| compound | symmetry | case | method | remark | result | measured |
|---|---|---|---|---|---|---|
| orthorhombic In3Ag5Sb4 | Pmm2 | - | DFT-PBEsol | - | density of states within about 0.4 eV of the Fermi level 0.379 states/eV per atom | - |
| rhombohedral Al5Ga2P2As5 | R3m | - | DFT-PBE | - | formation energy -0.48 eV per atom | - |
| monoclinic In2TeSe | Cm | -2.4% uniaxial strain along [100], other dimensions held | PBE+D3(BJ) | - | electron effective mass 0.07 electron masses | - |
| orthorhombic PdPtGe2 | Pmn21 | at 7.5 GPa | PET-OMat-S (machine-learned potential) | - | volume 15.9 Å³ per atom | - |
| orthorhombic SnHfS4 | Imma | - | DFT-PBEsol | - | lowest optical phonon at the zone centre (negative if imaginary) 23.48 cm⁻¹ | - |
| GeSn3O8 | Cmmm | - | rigid-ion Morse (force field) | - | volume 11.3 Å³ per atom | - |
| rhombohedral GaLiF4 | R-3m | - | DFT-PBE | - | volume 10.5 Å³ per atom | - |
| orthorhombic Co3Ir2 | Immm | -1.5% biaxial strain in the (001) plane | CHGNet 0.3.0 (machine-learned potential) | - | energy relative to the unstrained cell 5.709 meV/atom; mean in-plane stress, positive in tension -4.812 GPa | - |
| rock-salt AlN | - | - | r²SCAN+SOC | - | bulk modulus 279 GPa | bulk modulus 221 GPa (rocksalt) |
| tetragonal SeI2 | P42/mnm | - | r²SCAN+D3(BJ) | - | volume 42.0 Å³ per atom | - |
| trigonal Al2GaN3 | P3m1 | P3m1 order with 33% unlike pairs | PBEsol+D3(BJ) | doubtful: it includes the strain energy of another functional's geometry | formation energy -1.19 eV per atom | - |
| rhombohedral Ta2CAl | R-3m | - | PET-MAD-S 1.6 (machine-learned potential) | without LO-TO splitting | highest zone-center phonon 640 cm⁻¹ | - |